GaS (Pnnm) by DFT (r2SCAN) → volumetric mass density 3.70 g cm⁻³, ΔE vs. competing phases 66 meV per atom, crystal binding energy relative to isolated atoms 3.61 eV atom⁻¹; vs measured: GaS (P63/mmc): density 3910 kg/m³
cubic iron disulfide, spin-restricted by r2SCAN+rVV10 → volumetric mass density 5.10 g cm⁻³, crystal binding energy relative to isolated atoms 4.26 eV atom⁻¹; vs measured: FeS2 (Pa-3): cohesive energy 1152.1 kJ/mol, or 3.9802 eV per atom (298.15 K, atomisation enthalpy at 298 K); FeS2 (pyrite, Pa-3): density 5 g/cm³
Bi8 Co1 O32 V7 (P1, no. 1) by DFT (r2SCAN) → volumetric mass density 6.77 g cm⁻³, ΔE vs. competing phases 34 meV per atom, crystal binding energy relative to isolated atoms 5.01 eV atom⁻¹
Ba3BiAs4 (Immm) by r2SCAN+rVV10 → volumetric mass density 5.74 g cm⁻³, ΔE vs. competing phases 44 meV per atom, crystal binding energy relative to isolated atoms 3.70 eV atom⁻¹, D(E_F) 0.36 per eV per atom